DFT results

DFT (PBE) gives a neutral vacant Al site in ScInAlN₃ (P3m1, no. 156) (24-site supercell) (remark: doubtful: the moment doesn't fit the electron count, so bands are partly filled on this k-mesh) a net μ_spin per cell of 1.555 Bohr magnetons and a highest spin magnetic moment among all atomic sites of 0.519 Bohr magnetons.
DFT-LDA gives the (100) face of SrPd₂P₂ (I4/mmm, no. 139) (t_film = 4.2 Å) a work function Φ of 3.82 eV.
r2SCAN meta-GGA gives a neutral vacant Mn site in B20 MnSi (32-site supercell) a mean outward relaxation of the nearest neighbours around the defect of -0.049 Å and a largest atomic shift in the host crystal of 0.196 Å.
DFT-LDA predicts that a nanosheet of BN (P6̄m2, no. 187) (1 ML) has an electron affinity χ of 1.62 eV. In the lab, BN (cubic, F-43m) shows an electron affinity of -0.3 eV.
r2SCAN meta-GGA predicts that MgBe₃O₄ (Cm, no. 8) has an effective mass of electrons of 0.48 m_e.
DFT (PBE) predicts that the (101̄0) face of TiTaC₂ (R3̄m, no. 166) (t_film = 4.5 Å) has a calculated band-gap energy of 0.00 eV.
DFT-LDA predicts that the neutral Al self-interstitial in AgAl (P6̄m2, no. 187) ((0001) biaxial strain ε = +0.8%, 36-atom cell, Ag-rich limit) (remark: doubtful: it includes the strain energy of another functional's geometry) has a defect formation enthalpy ΔHf of 3.23 eV.
MACE-MPA-0+D3(BJ) (machine-learned potential) gives a neutral vacant Hf site in Hf₂ZrTiO₈ (I4̄2m, no. 121) (24-atom supercell, referenced to the pure elements) a defect formation enthalpy ΔHf of 16.51 eV.